DFT results

compound & space group & case & functional & remark & result & lab value \\
\hline
ferroelectric LiNbO3 & - & +3% (11-20) biaxial strain & PBE0@PBE & - & computed minimum direct energy gap 5.964 eV & unstrained LiNbO3 (R3c): smallest direct gap = 3.9 eV (single crystal, 298 K, direct transition) \\
ZrSSe & - & freestanding sheet & LDA & - & minimum optical phonon frequency ω_min at the Γ point (imaginary modes negative) 75.66 1/cm & - \\
LuAlHfO5 & Amm2 & - & PBEsol & - & ΔHf -3.34 eV per atom & - \\
CoNiCu2 & P3m1 & - & PBE & doubtful: it includes the strain energy of another functional's geometry & ΔHf 0.04 eV per atom & - \\